DFT results

## tetragonal Ca2OTe (P4/nmm, No. 129)
LDA results
remark: doubtful: it includes the strain energy of another functional's geometry
energy of formation: -2.5 eV per atom

## rhombohedral potassium rubidium beryllium antimonide K3RbBeSb2 (R3m, No. 160)
SevenNet-l3i5+D3(BJ) (machine-learned potential) results
elastic constant C44: 1.66 GPa
Poisson's ratio (Hill average): 0.370
longitudinal speed of sound in a polycrystal: 2.650 km/s
transverse speed of sound in a polycrystal: 1.203 km/s
elastic Debye temperature: 117.6 K

## rhombohedral Mg-Rh compound MgRh5 (R32, No. 155), -1.2% (0001) biaxial strain
r2SCAN results
lattice constant a: 4.670 Å
lattice constant c: 13.17 Å
density: 10.79 g/cm³
mean distance to the nearest neighbour: 2.657 Å
shortest distance from Mg to its first shell of neighbours: 2.693 Å
longest distance from Mg to its first shell of neighbours: 2.697 Å

## orthorhombic MgZr3Pt2CuAl2 (Amm2, No. 38)
PBEsol results
remark: without LO-TO splitting
top optical phonon: 307 cm⁻¹

## trigonal RbMgSbI6 (P312, No. 149), P = 4 GPa
RS-DDH results
calculated band gap: 3.2 eV

## orthorhombic lutetium orthoaluminate (Imma, No. 74)
PBEsol+D3 results
remark: doubtful: it includes the strain energy of another functional's geometry
energy of formation: -3.4 eV per atom

## MnBeZn2O4 (I-42m), -0.8% uniaxial strain along [110]
r2SCAN results
largest spin moment on one atom: 4.171 μB
energy relative to the unstrained cell: 0.307 meV/atom
uniaxial stress, positive in tension: -1.147 GPa

## TiZn2Sn (P4/mmm)
PET-OMAD-S (machine-learned potential) results
elastic constant C44: 65.44 GPa
Poisson's ratio (Hill average): 0.253
longitudinal speed of sound in a polycrystal: 4.889 km/s
transverse speed of sound in a polycrystal: 2.811 km/s
elastic Debye temperature: 367.0 K

## Ta4SiCN2 (Pmm2)
optB88-vdW results
volume: 13 Å³ per atom

## orthorhombic InSbS3 (Pnma, No. 62)
SOGGA results
volume: 23 Å³ per atom

## trigonal Ni-Cu-Al compound NiCuAl2 (P3m1, No. 156)
PBEsol results
lowest optical phonon at the zone centre (negative if imaginary): 98.22 cm⁻¹
resistivity from phonons at 300 K (in the basal plane): 8.351 μΩ cm
resistivity from phonons at 300 K (along c): 7.175 μΩ cm
electron-phonon coupling constant λ: 0.257
electrons' mean free path at 300 K: 13.75 nm

## Pb5SnTe6 (C2/m)
PBEsol results
energy of formation: -0.4 eV per atom

## tetragonal cesium lithium cadmium selenide CsLiCdSe2 (I-4m2, No. 119)
MN15-L results
mean electron mass: 0.23 electron masses

## cubic Li-Rh-Al compound LiRh2Al (Fm-3m, No. 225)
LAK results
calculated band gap: 0.0 eV

## orthorhombic magnesium ditelluride (Pnnm, No. 58)
PBEsol results
elastic Debye temperature: 185.5 K

## orthorhombic copper antimony ditelluride (Pnma, No. 62)
vdW-DF2 results
remark: doubtful: it includes the strain energy of another functional's geometry
energy of formation: 0.0 eV per atom

## rhombohedral niobium silver carbide Nb2AgC (R-3m, No. 166)
GAM results
lowest optical phonon at the zone centre (negative if imaginary): 68.56 cm⁻¹

## tetragonal Ba2CrNbS4O2 (I4/mmm, No. 139)
rev-vdW-DF2 results
remark: not the ground state; doubtful: it includes the strain energy of another functional's geometry
energy of mixing from Ba2CrNbO6 and Ba2CrNbS6 in the Fm-3m structure: 51.02 meV/atom

## Ti2MoNi (P4/mmm)
LDA results
density of states within about 0.2 eV of the Fermi level: 0.901 states/eV per atom

## tetragonal Cs-Rb-Cd-Bi compound CsRbCd2Bi2 (P4mm, No. 99)
PBEsol results
volume: 37 Å³ per atom

## hexagonal niobium platinum silicide NbPtSi (P63mc, No. 186)
SCAN+rVV10 results
energy of formation: -0.8 eV per atom

## hexagonal barium palladium arsenide BaPdAs (P-6m2, No. 187)
r2SCAN results
energy of formation: -1.1 eV per atom

## monoclinic barium aluminum gallium selenide Ba2AlGa3Se8 (Pm, No. 6)
PBEsol results
bulk modulus: 30 GPa

## Al3InAsSb3 (Cm)
PBEsol results
Vickers hardness (empirical estimate): 4.312 GPa
longitudinal speed of sound in a polycrystal: 4.486 km/s
transverse speed of sound in a polycrystal: 2.491 km/s
elastic Debye temperature: 269.8 K

## rhombohedral ordered Mg0.5Cd0.5O (R-3m, No. 166)
r2SCAN results
lowest optical phonon at the zone centre (negative if imaginary): 161.5 cm⁻¹
mean electronic relative permittivity: 4.181
mean lattice thermal conductivity at 300 K: 8.864 W/(m K)
lattice thermal conductivity across the c axis at 300 K: 9.164 W/(m K)
lattice thermal conductivity along the c axis at 300 K: 8.265 W/(m K)
mean lattice thermal conductivity at 300 K with a single isotope of each element: 9.119 W/(m K)

## orthorhombic GaAl4PAs4 (Imm2, No. 44), P = 6 GPa
PBEsol results
remark: doubtful
static permittivity: 11

## monoclinic magnesium mercury sulfide Mg2HgS3 (Cc, No. 9)
PBEsol+D3 results
energy of formation: -1.2 eV per atom

## cubic Pt-Rh compound Pt3Rh (Pm-3m, No. 221), P = 6 GPa
WC results
calculated band gap: 0.0 eV

## Y2PtPd (Fm-3m)
vdW-DF3-opt2 results
calculated band gap: 0.0 eV

## Rb2Na2HfTe4 (C222)
MS0 results
energy of formation: -1.0 eV per atom

## orthorhombic lutetium indium germanide Lu2InGe (Amm2, No. 38)
r2SCAN results
electron-phonon coupling constant λ: 0.382
electrons' mean free path at 300 K: 6.282 nm

## tetragonal Co-Ni-Ag compound CoNiAg4 (P4/mmm, No. 123)
EAM (force field) results
bulk modulus: 121 GPa